Calculated properties

- a-SiO₂ slab with 4.1 surface OH per nm², reaction O-[C3H9Si]* + MoO2Cl2 → O-MoOCl2(O[C3H9Si])* at a full inhibitor layer of (diethylamino)trimethylsilane (bound by SiMe3(NEt2) + H* → SiC3H9* + C4H11N; 2.8 per nm²), 1.45 nm² cell: ωB97M-V//r2SCAN+rVV10 (remark: not checked against measurements; one patch of a glass that a learned potential made; the slab has a lower form) ETS − E(separated reactants) 0.84 eV, Ea from the adsorbed state 1.36 eV, reaction energy from the separated reactants to the adsorbed products -0.24 eV
- a-Al₂O₃ slab with 7.2 surface OH per nm², reaction [C6H5O]* + MoO2Cl2 → Cl* + [C6H5O]MoO2Cl at a full inhibitor layer of phenol (bound by phenol + OH* → C6H5O* + H2O; 3.6 per nm²), less one molecule per cell,, 1.11 nm² cell: r2SCAN+rVV10 (remark: not checked against measurements; one patch of a glass that a learned potential made; the slab has a lower form; the top may be a constrained point on the way into the layer) ETS − E(separated reactants) -0.04 eV